V10Mn (C2/m); r2SCAN meta-GGA; d_NN(V–Mn): 2.54 angstrom; shortest V–V bond length: 2.54 angstrom
MgNbNi2Sn2 (R3m, #160); r2SCAN meta-GGA; d_NN(Nb–Ni): 2.54 angstrom; d_NN(Ni–Sn): 2.54 angstrom; d_NN(Mg–Ni): 2.65 angstrom
NaPa(AsO4)2 (I-4m2, #119); r2SCAN meta-GGA; d_NN(As–O): 1.69 angstrom; d_NN(Pa–O): 2.25 angstrom; d_NN(Na–O): 2.31 angstrom
Rb2NaSc3F12 (R-3m); r2SCAN meta-GGA; d_NN(Sc–F): 1.97 angstrom; d_NN(Na–F): 2.33 angstrom; d_NN(Rb–F): 2.87 angstrom